At the rev-vdW-DF2//r²SCAN+rVV10 level, the reaction [CHO2]* + Mo(CO)6 → [CHO2]Mo(CO)5* + CO at a full inhibitor layer of HCOOH (bound by HCOOH + OH* → CHO2* + H2O; 4.1 per nm²) on a-SiO$_2$ (4.1 OH/nm²) (1.45 nm² cell) (remark: not checked against measurements; from a constrained structure, not a true saddle; one patch of a glass that a learned potential made; the slab has a lower form) shows a transition-state energy (relative to the separated reactants) of 0.94 eV and an activation barrier (from the adsorbed state) of 1.38 eV. According to r²SCAN+rVV10, the reaction O-H* + HfCp2Me2 → O-Hf(C5H5)Me2* + CpH (HfCp2Me2 = bis(cyclopentadienyl)dimethylhafnium) at a full inhibitor layer of trimethoxy(propyl)silane (bound by Si(nPr)(OMe)3 + H* → SiC5H13O2* + CH4O; 2.5 per nm²) on a-HfO$_2$ (6.7 OH/nm²) (1.19 nm² cell) (remark: not checked against measurements; from a constrained structure, not a true saddle; one patch of a glass that a learned potential made; other bonds change too) has a transition-state energy (relative to the separated reactants) of 3.16 eV, an activation barrier (from the adsorbed state) of 3.82 eV and a shift of the transition-state energy by the inhibitor (inhibited less uninhibited surface, each at its best site) of 3.19 eV. According to rev-vdW-DF2 on r²SCAN+rVV10 geometries, the reaction Si-O + H2O → Si-OH + H-O of one molecule with one Si-O bond in porous OSG low-k dielectric (SiCOH) with Si:CH3 = 3:2 (represented by Si$_{27}$C$_{18}$O$_{45}$H$_{54}$) (mean over 3 typical bonds) (remark: barely checked against measurements; the glass is a bond-switching model; probably about 0.2 eV too low, to judge by coupled cluster on molecules) has a transition-state energy (relative to the free gas and the empty glass) of 1.33 eV and an activation barrier (from the molecule's lowest state beside the bond) of 1.65 eV. According to optB88-vdW//r²SCAN+rVV10, the reaction O-H* + Hf(NMe2)4 → O-Hf(NMe2)3* + HNMe2 (Hf(NMe2)4 = tetrakis(dimethylamido)hafnium) on amorphous InGaZnO4 with 6.9 OH per nm² (1.16 nm² cell) (remark: r2SCAN+rVV10 missed its lab check on barriers; a lower path may exist; one patch of a glass that a learned potential made; the slab has a lower form) has a transition-state energy (relative to the separated reactants) of -2.00 eV. According to HSE06-D3(BJ)//r²SCAN+rVV10, the reaction HfCp2Me2 → Hf(C5H5)2Me* + Me* (HfCp2Me2 = bis(cyclopentadienyl)dimethylhafnium) on a-Al$_2$O$_3$ (7.2 OH/nm²) (1.11 nm² cell) (remark: r2SCAN+rVV10 missed its lab check on barriers; one patch of a glass that a learned potential made; other bonds change too; the slab has a lower form) has a transition-state energy (relative to the separated reactants) of 0.08 eV. According to optB88-vdW//r²SCAN+rVV10, the reaction [C6H5N]H* + SiH3(NiPr2) → [C6H5N]SiH3* + HNiPr2 (SiH3(NiPr2) = (diisopropylamino)silane) at a full inhibitor layer of aniline (bound by aniline → C6H6N* + ½ H2; 5.4 per nm²), less one molecule per cell, on clean (111) surface of copper (1.48 nm² cell) (remark: not checked against measurements; a higher saddle may lie on the way; an unconfirmed saddle; other bonds change too) has a transition-state energy (relative to the separated reactants) of 1.43 eV and an activation barrier (from the adsorbed state) of 2.01 eV. At the rev-vdW-DF2//r²SCAN+rVV10 level, the reaction AlMe2(OiPr) → AlMe(OiPr)* + Me* (AlMe2(OiPr) = isopropoxodimethylaluminium) at a full inhibitor layer of acetic acid (bound by AcOH → C2H3O2* + ½ H2; 7.4 per nm²), less one molecule per cell, on clean (110) surface of tungsten (1.48 nm² cell) (remark: not checked against measurements; from a constrained structure, not a true saddle; the inhibitors move aside, over an unknown barrier) shows a transition-state energy (relative to the separated reactants) of 1.42 eV, an activation barrier (from the adsorbed state) of 1.80 eV and a shift of the transition-state energy by the inhibitor (inhibited less uninhibited surface, each at its best site) of 3.98 eV. According to r²SCAN+rVV10, the reaction O-H* + Zr(NMe2)4 → O-Zr(NMe2)3* + HNMe2 (Zr(NMe2)4 = tetrakis(dimethylamido)zirconium) at a full inhibitor layer of bis(dimethylamino)dimethylsilane (bound by SiMe2(NMe2)2 + H* → SiC4H12N* + C2H7N; 2.3 per nm²), less one molecule per cell, on m-ZrO$_2$($\bar{1}$11) hydroxylated with 4.5 bridging OH nm⁻² (1.33 nm² cell) (remark: not checked against measurements) has a transition-state energy (relative to the separated reactants) of -1.64 eV, an activation barrier (from the adsorbed state) of 0.44 eV, a shift of the transition-state energy by the inhibitor (inhibited less uninhibited surface, each at its best site) of 0.94 eV, a reaction energy (from the separated reactants to the adsorbed products) of -2.25 eV and a reaction energy (from the separated reactants to the separated products) of -2.54 eV. According to r²SCAN+rVV10, the reaction [C5H7O2]* + MoCp2H2 → H* + [C5H7O2]MoH(C5H5)2 (MoCp2H2 = bis(cyclopentadienyl)dihydridomolybdenum) at a full inhibitor layer of acetylacetone (enol) (bound by Hacac + NH2* → C5H7O2* + NH3; 3.4 per nm²), less one molecule per cell, on a-Si$_3$N$_4$ with an areal density of 4.3 per nm² for NH$_2$ and 4.3 per nm² for NH (1.16 nm² cell) (remark: not checked against measurements; a higher saddle may lie on the way; a spectator ligand has slipped on or left its metal; an unconfirmed saddle; its edge-sharing tetrahedra may be unusually reactive; one patch of a glass that a learned potential made; the slab has a lower form) has a transition-state energy (relative to the separated reactants) of 3.94 eV and an activation barrier (from the adsorbed state) of 4.68 eV. According to r²SCAN+rVV10, the reaction O-H* + Ru(EtCp)2 → O-Ru(EtCp)* + EtCpH (Ru(EtCp)2 = bis(ethylcyclopentadienyl)ruthenium) at a full inhibitor layer of (dimethylamino)trimethylsilane (bound by SiMe3(NMe2) + H* → SiC3H9* + C2H7N; 3.4 per nm²), less one molecule per cell, on a-TiO$_2$ (4.1 OH/nm²) (1.46 nm² cell) (remark: not checked against measurements; one patch of a glass that a learned potential made) has a transition-state energy (relative to the separated reactants) of 1.09 eV, an activation barrier (from the adsorbed state) of 2.05 eV, a shift of the transition-state energy by the inhibitor (inhibited less uninhibited surface, each at its best site) of 0.68 eV, a reaction energy (from the separated reactants to the adsorbed products) of 0.04 eV and a reaction energy (from the separated reactants to the separated products) of 1.33 eV. According to optB88-vdW//r²SCAN+rVV10, the reaction Ta(NMe2)5 → C10H29N5Ta* + H* (by C-H scission; Ta(NMe2)5 = pentakis(dimethylamido)tantalum) at a full inhibitor layer of (dimethylamino)trimethylsilane (bound by SiMe3(NMe2) → SiC5H14N* + ½ H2; 1.9 per nm²), less one molecule per cell, on clean (0001) surface of ruthenium (1.57 nm² cell) (remark: not checked against measurements) has a transition-state energy (relative to the separated reactants) of -0.80 eV, an activation barrier (from the adsorbed state) of 0.75 eV, a shift of the transition-state energy by the inhibitor (inhibited less uninhibited surface, each at its best site) of 0.51 eV and a reaction energy (from the separated reactants to the adsorbed products) of -1.53 eV. According to rev-vdW-DF2//r²SCAN+rVV10, the reaction SiH3(NiPr2) → SiH3* + NiPr2* (SiH3(NiPr2) = (diisopropylamino)silane) at a full inhibitor layer of butanethiol (bound by BuSH → C4H9S* + ½ H2; 5.9 per nm²) on clean (110) surface of molybdenum (1.54 nm² cell) (remark: not checked against measurements; a structure isn't fully relaxed; from a constrained structure, not a true saddle; the inhibitors move aside, over an unknown barrier) has a transition-state energy (relative to the separated reactants) of 5.78 eV, an activation barrier (from the adsorbed state) of 6.16 eV and a shift of the transition-state energy by the inhibitor (inhibited less uninhibited surface, each at its best site) of 8.16 eV. According to r²SCAN+rVV10, the reaction Hf(NMe2)4 → Hf(NMe2)3* + NMe2* (Hf(NMe2)4 = tetrakis(dimethylamido)hafnium) at a full inhibitor layer of bis(dimethylamino)dimethylsilane (bound by SiMe2(NMe2)2 + H* → SiC4H12N* + C2H7N; 1.4 per nm²), less one molecule per cell, on Cu$_2$O(100) with a bridging OH density of 5.6 nm⁻², as a model of the native oxide on Cu (1.43 nm² cell) (remark: not checked against measurements; from a constrained structure, not a true saddle) has a transition-state energy (relative to the separated reactants) of -0.88 eV and an activation barrier (from the adsorbed state) of 0.67 eV. At the r²SCAN+rVV10 level, the reaction O-H* + MoOF4 → O-MoOF3* + HF on disordered RuO$_2$ on Ru(0001) with an OH density of 3.8 nm⁻² (ruthenium native-oxide model) (1.57 nm² cell) (remark: this method missed its lab check on barriers; one patch of a glass that a learned potential made) shows a transition-state energy (relative to the separated reactants) of -1.09 eV. According to HSE06-D3(BJ)//r²SCAN+rVV10, the reaction [C4H9O3P]H* + Ru(EtCp)2 → [C4H9O3P]Ru(EtCp)* + EtCpH (Ru(EtCp)2 = bis(ethylcyclopentadienyl)ruthenium) at a full inhibitor layer of butylphosphonic acid (bound by BuPO3H2 + H* → PC4H10O3* + H2; 5.1 per nm²), less one molecule per cell, on Si(100)-(2×1):H with one H per dimer atom (1.18 nm² cell) (remark: not checked against measurements; a higher saddle may lie on the way) has a transition-state energy (relative to the separated reactants) of 3.61 eV and an activation barrier (from the adsorbed state) of 4.36 eV. At the r²SCAN+rVV10 level, the reaction Mo(MeCp)(CO)2(NO) → O* + C8H7MoNO2* (Mo(MeCp)(CO)2(NO) = dicarbonyl(methylcyclopentadienyl)(nitrosyl)molybdenum) on bare C54-TiSi2(001) (1.57 nm² cell) (remark: this method missed its lab check on barriers; other bonds change too; the slab has a lower form) shows a transition-state energy (relative to the separated reactants) of -4.44 eV.